Simulation summary

According to transition-state theory on HSE06-D3(BJ)//r2SCAN+rVV10, the reaction MoO2Cl2 → MoO2Cl* + Cl* at a full inhibitor layer of trimethoxy(propyl)silane (bound by Si(nPr)(OMe)3 + H* → SiC5H13O2* + CH4O; 2.5 per nm²) on amorphous HfO2 with 6.7 OH per nm² (1.19 nm² cell, gas at 10 Pa) (remark: not checked against measurements; from a constrained structure, not a true saddle; one patch of a glass that a learned potential made; the top may be a constrained point on the way into the layer; with estimated vibrations) has an Arrhenius activation energy of the surface reaction starting from the adsorbed state at 400 °C of 0.22 eV, a log10 of the rate constant from the adsorbed state in s⁻¹ at 400 °C of 10.5 and a base-10 logarithm of the per-site forward rate in s⁻¹ at 400 °C, assuming no reverse reaction of 0.8. According to transition-state theory on rev-vdW-DF2//r2SCAN+rVV10, the reaction Hf(NMe2)4 → C8H23HfN4* + H* (by C-H scission; Hf(NMe2)4 = tetrakis(dimethylamido)hafnium) at a full inhibitor layer of trimethoxy(propyl)silane (bound by Si(nPr)(OMe)3 → SiC6H15O3* + ½ H2; 1.8 per nm²) on clean Pt(111) (1.67 nm² cell, gas at 10 Pa) (remark: not checked against measurements; with estimated vibrations) has an Arrhenius activation energy of the surface reaction starting from the adsorbed state at 250 °C of 0.65 eV, a log10 of the rate constant from the adsorbed state in s⁻¹ at 250 °C of 6.8, a log kb (base 10, backward reaction, s⁻¹) at 250 °C of 2.7 and a log10 γ (γ = reaction probability per collision) at 250 °C of -9.8. According to transition-state theory on optB88-vdW//r2SCAN+rVV10, the reaction O-H* + Hf(NMe2)4 → O-Hf(NMe2)3* + HNMe2 (Hf(NMe2)4 = tetrakis(dimethylamido)hafnium) at a full inhibitor layer of bis(dimethylamino)dimethylsilane (bound by SiMe2(NMe2)2 + H* → SiC4H12N* + C2H7N; 2.0 per nm²) on β-Si3N4(0001) with 6.0 OH and 6.0 NH per nm² (1.50 nm² cell, gas at 10 Pa) (remark: not checked against measurements; a higher saddle may lie on the way; from a constrained structure, not a true saddle; the slab has a lower form; with estimated vibrations) has an Arrhenius activation energy of the surface reaction starting from the adsorbed state at 250 °C of 2.30 eV, a log10 of the rate constant from the adsorbed state in s⁻¹ at 250 °C of -9.8 and a log10 γ (γ = reaction probability per collision) at 250 °C of -22.3. According to transition-state theory on rev-vdW-DF2//r2SCAN+rVV10, the reaction O-H* + MoOCl4 → O-MoOCl3* + HCl on model native oxide of W: a-WO3, 4.1 OH nm⁻² (1.46 nm² cell, gas at 10 Pa) (remark: this method missed its lab check on sticking probabilities; a lower path may exist; one patch of a glass that a learned potential made; the saddle may be that of another motion) has an Arrhenius activation energy of the surface reaction starting from the adsorbed state at 250 °C of 0.67 eV, a log10 of the rate constant from the adsorbed state in s⁻¹ at 250 °C of 6.8, a log kb (base 10, backward reaction, s⁻¹) at 250 °C of 8.5 and a log10 γ (γ = reaction probability per collision) at 250 °C of -3.7.